DFT results

crystal	space group	theory	magnetic moment per atom [μB per atom]
FeGaF6	No. 148	r²SCAN	0.00
LaRu3Ga2	No. 191	r²SCAN	0.39
TiIrCu	No. 107	GGA-PBE	0.00
Na2AgI4	P-1	r2SCAN+rVV10	0.00